Computed values

ωB97M-V//r2SCAN+rVV10 run on amorphous SiO2 with an OH coverage of 4.1 nm⁻², etch step (*O)3Si(OH) + HF(g) + NH3(g) → (*O)3SiF + H2O(g) + NH3(g) (HF replacing OH, with NH3 as the proton's relay), Si site with initial Si–O bond lengths of 1.59, 1.61, 1.64 and 1.65 Å, cell area 1.45 nm² (remark: not checked against measurements; one patch of a glass that a learned potential made; one site of one small amorphous model; the surface is metastable, as it has a lower form) finished: total co-adsorption energy of the two molecules in the initial state, negative for binding = -1.61 eV, ΔE (separated reactants → separated products) = -0.33 eV, ΔE_rxn (separated reactants → adsorbed products, before desorption) = -1.48 eV, energy to desorb both gaseous products = 1.15 eV